First-principles data

Crystal; Space group; Theory; Result
SnSeS; P63mc; r²SCAN+rVV10; "effective mass of holes in the a–b plane 1.2 m₀; hole effective mass along [001] 3.1 m₀"
AcBrCl2; Pm; r²SCAN+rVV10; "hole mass along the b-axis 2.4 m₀; hole mass 13° off the bc-plane normal 3.0 m₀; hole band mass in a direction inclined at 13° to [001] 10 m₀"
CsGdP4O12; P21/c; DFT (r2SCAN); hole effective mass along the a axis 12 m₀
CsTl2Zn2Cl7; R32; r²SCAN+rVV10; "effective mass of holes in the a–b plane 4.8 m₀; hole effective mass along [001] 2.4 m₀"
Ca5Al2P6; Pbam; DFT (r2SCAN); "hole effective mass along [001] 0.24 m₀; hole mass along the b-axis 2.4 m₀"
Rb2HgTcCl6; C2/m; r²SCAN+rVV10; "hole effective mass along [001] 0.71 m₀; hole mass along the b-axis 2.8 m₀"
Sr2FeAs2O6; C2/m; r²SCAN+U; "hole mass along the b-axis 6.1 m₀; hole effective mass along [001] 40 m₀"
BaBiO2Cl; Cmcm; DFT (r2SCAN); "hole effective mass along the a axis 1.4 m₀; hole effective mass along [001] 3.2 m₀; hole mass along the b-axis 39 m₀"
NiTeO4; Imma; r²SCAN+U+rVV10; "hole mass along the b-axis 1.2 m₀; hole effective mass along the a axis 1.9 m₀"
K3Sr2PuO6; C2/m; DFT (r2SCAN); "hole mass along the b-axis 6.9 m₀; hole effective mass at 7 degrees from the crystallographic a direction 19 m₀"
Li4AlCr3O8; P2/m; r²SCAN+U; "hole effective mass at 2 degrees from the crystallographic a direction 3.8 m₀; m* of holes at 2° from the normal to (001) 30 m₀; hole mass along the b-axis 32 m₀"
LiY3GeS7; P63; DFT (r2SCAN); "effective mass of holes in the a–b plane 1.5 m₀; hole effective mass along [001] 5.1 m₀"